First-principles data

When a short-circuited TaN(111)/Al0.67Sc0.33N(0001)/TaN(111) capacitor with a wurtzite film and Ta-terminated electrodes (8 cation planes thick, ordered alloy with zigzag chains of the rarer cation, rock-salt TaN strained to fit the film, abrupt single-domain model, polarized from bottom to top, with one N moved from the film's outermost layer into the electrode at the top interface, one per 55 Å², neutral cell) is calculated with r2SCAN+rVV10 (remark: not checked against measurements; the electrode is strained by up to 5.4%; an electrode reconstructed; the defect may be spread over several sites), the energy to move that N into the electrode is 1.93 eV, the number of electrons that the defect gives the bottom electrode's own atoms (Bader) is -0.47, the number of electrons that the defect gives the top electrode's own atoms (Bader) is 0.13, the Bader charge of the moved N is -1.62 e and the depth of the moved N past the electrode's first metal plane is 2.22 Å.
When a short-circuited RuO2(101)/AlN(0001)/RuO2(101) capacitor with a wurtzite film and O-terminated electrodes (8 cation planes thick, rutile RuO2 strained to fit the film, single domain, polarized from bottom to top, with one N moved from the film's outermost layer into the electrode at the bottom interface, one per 50 Å², neutral cell) is calculated with r2SCAN+rVV10 (remark: not checked against measurements; an electrode reconstructed; the vacancy moved or changed its form; the defect may be spread over several sites), the energy to move that N into the electrode is -1.24 eV, the number of electrons that the defect gives the bottom electrode's own atoms (Bader) is -0.36, the number of electrons that the defect gives the top electrode's own atoms (Bader) is -0.03, the Bader charge of the moved N is -0.73 e and the depth of the moved N past the electrode's first metal plane is 0.86 Å.